[r2SCAN+rVV10] Eu5Rh2 [C2/c]: ΔE_f = -0.37 eV/atom
[RPBE against the same mixture relaxed again] Al2CoZr6 [P-62m, hexagonal], compare: mixture: RPBE reaction energy for formation from the competing phases = -21 meV per atom
[DFT (r2SCAN)] Dy3WO9B [P63, hexagonal]: theoretical density = 8.30 g/cm^3, energy above the convex hull of competing phases = 2 meV per atom
[RPBE] Ti6Pb2O [P-3m1], (0001) surface: E_ads(F) from RPBE = -2.60 eV
[r2SCAN+rVV10] PbAg2BaS3 [P21/c, monoclinic]: ΔE_f = -0.89 eV/atom
[DFT (r2SCAN)] GaSc3O6(21-31) slab [R-3, rhombohedral] (remark: with the H2O split): H2O adsorption energy at a metal or metalloid cation site = -2.87 eV, relative energy of adsorption ΔE_ad(CO) − ΔE_ad(H2O) at a surface metal or metalloid ion = 2.32 eV
[DFT (r2SCAN)] ordered Na0.5Li0.5Bi(221) slab [P4/mmm, tetragonal] (remark: perhaps lowered by a distortion): surface formation energy = 0.36 J m⁻²
[the study of a defect in HSE06 (with r2SCAN's lattice and size correction)] WAl2O6 [P-31m, trigonal], Ru(Al): HSE06 donor ionization energy = 1.82 eV, acceptor transition level of the defect above the valence band maximum (HSE06) = 2.81 eV, deepest defect level from the nearest band edge (HSE06) = 1.82 eV
[DFT (r2SCAN)] MoPt15Se16 [Fmm2, orthorhombic] (remark: the magnetic order is undecided): net spin moment = 0.00 Bohr magnetons per atom
[DFT (r2SCAN)] Lu6Cu23 [Fm-3m]: theoretical density = 9.90 g/cm^3, energy above the convex hull of competing phases = 24 meV per atom, energy of cohesion = 4.17 eV/atom, total density of states (TDOS) at E_F = 0.53 per eV per atom
[hybrid DFT (HSE06)] Ba3PtO4 [I4/mmm]: calculated minimum vertical gap between the valence and conduction bands = 3.09 eV
[hybrid DFT (HSE06)] Cu2SnSe2S [Cc]: ΔE_f = -0.41 eV/atom
[DFT (r2SCAN)] Zn15Mn(0001) slab [P-6m2, hexagonal]: r2SCAN molecular adsorption energy of H2O = -0.20 eV
[DFT (r2SCAN)] GaInS3 [Cmc21, orthorhombic], element: S: surface sulfur vacancy formation energy = 2.45 eV
[DFT (r2SCAN)] InO3H3(02-21) slab [R-3, rhombohedral]: surface formation energy = 0.82 J m⁻²
[hybrid DFT (HSE06)] MnN2O6 [Pa-3, cubic]: calculated minimum vertical gap between the valence and conduction bands = 4.36 eV